Computed values

| Compound | Case | Method | Shortest Pd-Pd distance in the cluster [angstrom] | Shortest bond length to surface N [angstrom] | Σq_Bader over the cluster atoms [e] | net spin magnetization of the cluster by Hirshfeld partitioning [Bohr magnetons] | Adhesion energy of the cluster to the support, without cluster relaxation energy (positive = attractive) [eV] |
|---|---|---|---|---|---|---|---|
| Pd_6/TiN(100) (clean surface) | lowest flat-lying form | r²SCAN+rVV10 | 2.68 | 2.10 | -1.56 | 0.0 | 11.43 |
| Pd_5/AlN(10-10) (clean surface) | lowest heaped or upright form | r²SCAN+rVV10 | 2.53 | 2.18 | -0.77 | 0.1 | 8.15 |